DFT results

v2-sregTM run on K2NiF4-type SRO214, (001)-oriented surface, d_slab = 6.3 Å finished: DOS near E_F (about ±0.2 eV) = 0.542 states/eV per atom
hybrid DFT (HSE06) run on BiGaO3 (space group P21/c) finished: computed electronic band gap = 4.2 eV
TM run on ZrCoGe (space group P4/nmm), (001)-oriented surface, d_slab = 6.4 Å finished: magnetic moment = 0.3 μ_B/atom
DFT (r2SCAN) run on Ni5Cu (space group P4/mmm), (110)-oriented surface, d_slab = 3.5 Å finished: magnetic moment = 0.6 μ_B/atom
TASK run on LaBS3 (space group P21/m), (100)-oriented surface, d_slab = 15.1 Å finished: ionization energy = 5.8 eV
hybrid DFT (HSE06) run on cubic trivanadium silicide, point defect Cr_V, Cr doping level: 16.7% finished: DOS near E_F (about ±0.4 eV) = 0.765 states/eV per atom
hybrid DFT (HSE06) run on Nb3Ir (space group Pm-3n) finished: DOS near E_F (about ±0.4 eV) = 0.463 states/eV per atom
DFT (r2SCAN) run on IrB (space group Cmcm) finished: a-axis lattice constant = 3.990 Å, b lattice parameter = 5.851 Å, lattice parameter c = 3.935 Å, mass per unit volume = 14.68 g/cm^3, average nearest-neighbor distance ⟨d_NN⟩ = 2.102 Å, separation of the closest pair of atoms = 2.102 Å
DFT-PBEsol run on BaPt4Pd8 (space group C2/m), point defect Ar_i^{0}, cell size N_atoms = 26 finished: DOS near E_F (about ±0.4 eV) = 1.107 states/eV per atom
DFT (r2SCAN) run on Y2PdAs2 (space group P63mc) finished: a-axis lattice constant = 4.255 Å, lattice parameter c = 14.05 Å, mass per unit volume = 6.543 g/cm^3, average nearest-neighbor distance ⟨d_NN⟩ = 2.753 Å, separation of the closest pair of atoms = 2.472 Å
rVV10 run on FeGeOSe (space group Pca21), nanosheet, 2 monolayers (remark: not the ground state; doubtful: the cells may differ in a second way, such as a distortion that only some of them made, so their differences needn't come from the stated change) finished: maximum spin magnetic moment on a single atom = 3.296 μB
hybrid DFT (HSE06) run on ordered TaW1.5Mo1.5 (space group Pmm2), point defect V_Ta^{0} (next to 4 Mo, 4 Ta and 6 W), cell size N_atoms = 32 finished: DOS near E_F (about ±0.4 eV) = 0.451 states/eV per atom
DFT (r2SCAN) run on W4Ni3 (space group P1), point defect Mo_W (site 2 of 4), 1 in every 16 substituted finished: DOS near E_F (about ±0.4 eV) = 0.877 states/eV per atom
hybrid DFT (HSE06) run on VMo (space group P4/nmm), (100) surface, 12.2 Å film (remark: doubtful: it includes the strain energy of another functional's geometry) finished: surface energy γ = 3.4 J/m²
MS-PBEl run on Ag2CdSiTe4 (space group I-42m) finished: computed smallest direct gap = 0.523 eV
DFT (r2SCAN) run on KIrF6 (space group R-3m), (11-20) surface, 3.8 Å film finished: ionization energy = 7.2 eV
DFT (r2SCAN) run on CrSnO2 (space group P63/mmc), point defect Al_Cr, 1 in every 8 substituted finished: substitution energy = -1.8 eV
hybrid DFT (HSE06) run on PbSn5Se6 (space group C2/m), (010)-oriented surface, d_slab = 12.7 Å finished: computed smallest direct gap = 1.157 eV
MS0 run on ordered In0.4Ga0.6P0.4Sb0.6 (space group Cm), point defect Sn_In (next to 2 P and 2 Sb), 1 in every 6 substituted (remark: doubtful: it includes the strain energy of another functional's geometry) finished: substitution energy = 0.8 eV
TASK run on germanium monoselenide (GeSe), nanosheet (remark: doubtful) finished: ionization energy = 5.9 eV
DFT-PBEsol run on Sc2CoAs (space group Amm2) finished: DOS near E_F (about ±0.4 eV) = 0.740 states/eV per atom
r2SCAN+SOC run on Ca3Pd4Sn2 (space group C2/m) (remark: doubtful) finished: DOS near E_F (about ±0.4 eV) = 0.428 states/eV per atom
r2SCAN+rVV10 run on Hf2Pd2Te7Cl (space group P-3m1), middle pair (remark: doubtful) finished: energy of the pair relative to the two isolated defects = 1.066 eV
DFT (r2SCAN) run on LaFeAl11 (space group P-1), point defect H_i^{0}, cell size N_atoms = 26 finished: max. displacement of host atoms = 0.077 Å
rVV10 run on CrGe2F6 (space group P-1) (remark: doubtful) finished: directionally averaged hole effective mass (harmonic mean) = 5.308 mₑ
DFT (LDA) run on 2H-tungsten telluride (space group P63/mmc), point defect Ru_W, Ru doping level: 25% (remark: doubtful: the moment doesn't fit the electron count, so bands are partly filled on this k-mesh) finished: M_tot per cell = 0.617 μB, maximum spin magnetic moment on a single atom = 0.427 μB
DFT-PBEsol run on Rb3PtH5 (space group P4/mbm), neutral Rb interstitial, 36-atom cell (remark: doubtful) finished: M_tot per cell = 0.265 μB, maximum spin magnetic moment on a single atom = 0.013 μB
DFT-PBEsol run on Ti5VRh6 (space group Immm) finished: bulk modulus = 217 GPa
TM run on HfNbRh6 (space group P-6m2), point defect Ru_Rh (site 2 of 2), 1 in every 18 substituted (remark: doubtful: it includes the strain energy of another functional's geometry) finished: substitution energy = 0.6 eV
MACE-MPA-0+D3(BJ) (machine-learned potential) run on IrSbTe (space group P213) finished: volume = 22 A^3/atom
DFT (r2SCAN) run on CoAu5, thin (101)-oriented layer, around 11 Å thick, {331} surface in the parent cubic setting, substitutional Ag on the outermost Au sites finished: work function Φ = 4.4 eV
DFT-PBEsol run on CaMgScIn (space group F-43m), point defect Cd_Mg, 1 in every 8 substituted finished: DOS near E_F (about ±0.4 eV) = 0.674 states/eV per atom